Calculated properties

| compound | space group | case | method | result |
|---|---|---|---|---|
| GaSb (gallium(III) antimonide) | F-43m, #216 | Cd on Ga's site at the Sb core of the 30° Shockley partial, Burgers vector 1/6⟨112⟩, line along ⟨110⟩, glide plane (111), core structure: glide set, with its core atoms paired along the line, one defect per 17.3 Å of line | r2SCAN | shortest interatomic distance to Cd at the core in charge state -1 2.77 Å; Loewdin partial charge of the cadmium atom at the dislocation core, for overall defect charge -1 1.18 e; distance of the lowest-energy site from the dislocation core centre, charge state -1 2.4 Å; excess Voronoi cell volume in the defect-free core at its preferred segregation site (charge state -1) 7.0 % |
| ZnTe (zinc telluride) | F-43m, #216 | Cd on Zn's site at the Te core of the 30° Shockley partial, Burgers vector 1/6⟨112⟩, line direction ⟨110⟩, glide plane (111), lowest-energy core found, one defect per 17.3 Å of line | r2SCAN | d_NN(Cd), bulk, q = 0 2.79 Å; q_Löwdin(Cd), bulk, defect charge 0 1.19 e; V_rel in bulk (charge state 0) 12.2 Å3 |